Formula & Space group & Theory & Calculated bandgap energy [eV] \\
\hline
BaZn7Pd8F48 & P-1 & r2SCAN0 & 5.13 \\
AgCuAl2S4 & I-42m & an optimally tuned hybrid with spin-orbit coupling & 3.21 \\
full-Heusler Ru$_{2}$TiSn & - & DFT-HSE06 & 0.67 \\
NaAgSnTe$_{2}$ & Pnma, no. 62 & HSE06 with spin-orbit coupling & 1.20 \\